Computed values

DFT-PBEsol predicts that CsKI2 in P4/mmm, #123 has a calculated band gap of 3.7 eV.
In the lab, unstrained SrSe (NaCl type, Fm-3m) shows an optical gap of 3.73 eV (300 K, absorption edge). HSE06@PBE predicts that strontium selenide in Fm-3m, #225 (lattice fixed to that of CaSe) has a calculated band gap of 2.6 eV.
PBEsol+D3 predicts that Zn3S2Se in I-4m2 has a volume of 20 Å³/atom.
DFT-HSE06 gives CaAuSb in F-43m, #216 a calculated band gap of 0.0 eV.
PW91 gives ZrIrSi3 in I4mm, #107 (lattice fixed to that of LaIrSi3) a density of states within about 0.2 eV of the Fermi level of 0.458 states/eV per atom.
DFT-PBEsol predicts that AlBP2 in P-4m2, #115 (lattice fixed to that of GaBP2) has a hole mass (harmonic mean over directions) of 0.317 m_e.
DFT-PBEsol gives T2-MgAl2C2 (4 GPa) a mean electron effective mass of 0.35 m_e.
DFT-PBEsol gives tantalum trialuminide in P4/mmm, #123 a resistivity times mean free path, ρλ (in the basal plane) of 9.650 10⁻¹⁶ Ω m² and a resistivity times mean free path, ρλ (along c) of 17.61 10⁻¹⁶ Ω m².
r2SCAN+rVV10 predicts that Ni2C in I4/mcm (on the lattice of Ni2B) has a resistivity times mean free path, ρλ (along c) of 21.98 10⁻¹⁶ Ω m².
DFT-PBE predicts that HfTa3C4 in Pm-3m, #221 has a density of states within about 0.4 eV of the Fermi level of 0.291 states/eV per atom.
DFT-PBEsol predicts that CaCuSe2 in P4/mmm, #123 has a calculated band gap of 0.0 eV.
Measurements on unstrained TiB2 (P6/mmm) find a band gap of 0 eV (a metal, no gap). DFT-r2SCAN gives AlB2-type TiB2 in P6/mmm (+2.4% uniaxial strain along [1-100]) a calculated band gap of 0.0 eV.
DFT-r2SCAN gives IrCu in P-6m2 an elastic Debye temperature of 337.6 K.
RPBE gives AlGa2 in Fm-3m, #225 a calculated band gap of 0.0 eV.
DFT-PBEsol predicts that TiTaNb2C4 in I-4m2, #119 has a bulk modulus of 316 GPa.
SCAN gives InAlN2 in R-3m, #166 a volume of 10 Å³/atom.
SevenNet-l3i5 (machine-learned potential) gives WGeTi in I4mm, #107 a formation energy of -0.3 eV/atom.
PET-OMAD-S (machine-learned potential) gives Al3PAs2 in P3m1, #156 an elastic constant C44 of 32.31 GPa, a Poisson's ratio (Hill average) of 0.280, a Vickers hardness (empirical estimate) of 5.610 GPa, a longitudinal speed of sound in a polycrystal of 6.084 km/s, a transverse speed of sound in a polycrystal of 3.362 km/s and an elastic Debye temperature of 397.8 K.
DFT-PBEsol gives MoRu3 in P-6m2, #187 a volume of 14 Å³/atom.
DFT-PBE predicts that AlPN2 in P-4m2, #115 has a volume of 11 Å³/atom.
DFT-PBEsol gives TaMo in Pm-3m, #221 a density of states within about 0.2 eV of the Fermi level of 0.580 states/eV per atom, a mean Fermi velocity of 8.100 10⁵ m/s, a Drude plasma energy (mean over directions) of 8.197 eV and a resistivity times mean free path, ρλ (mean over directions) of 6.639 10⁻¹⁶ Ω m².
PBEsol+D3(BJ) predicts that GaAlSb2 in P-4m2 (+2.4% biaxial strain in the (001) plane) has a volume of 29 Å³/atom.
DFT-PBE predicts that magnesium metasilicate in R-3c, #167 has a mean electron effective mass of 0.37 m_e.
DFT-PBEsol predicts that rock-salt NbC in Fm-3m has a density of states within about 0.4 eV of the Fermi level of 0.346 states/eV per atom and a highest zone-centre vibration of the computed cell of 589.1 cm⁻¹.